First-principles data

DFT (PBEsol) gives a (001)-oriented Ti₃VC₃ surface (Cmcm) (8.6 Å thick) a surface energy per unit area of 1.9 J m-2. SevenNet-l3i5 (machine-learned potential) predicts that a (110)-oriented ZnO₂ surface (Pa3̄) (8.6 Å thick) has a surface energy per unit area of 1.0 J m-2. hybrid DFT (HSE06) gives a (110)-oriented HfZrMoZn surface (P4mm) (4.8 Å thick) (remark: doubtful: it includes the strain energy of another functional's geometry) a surface energy per unit area of 1.9 J m-2. PBEsol+SOC predicts that a (100)-oriented UNiSb₂ surface (P4/nmm) (8.6 Å thick) (remark: doubtful: the cells may be in different spin or electronic states, so their differences needn't come from the stated change) has a surface energy per unit area of 1.2 J m-2.